DFT results

Task: estimate the r2SCAN+rVV10 result for H adsorbed on clean Nb(110), coverage 3.3 nm⁻² (0.92 nm² supercell) (remark: from a provisional projection).
Answer: ICOHP_avg,before of retained Nb–Nb back bonds for surface Nb that ends up bonded to 1 added H -2.13 eV and mean ICOHP of the intact Nb–Nb back bonds after modification, for surface Nb bonded to 1 added H -2.03 eV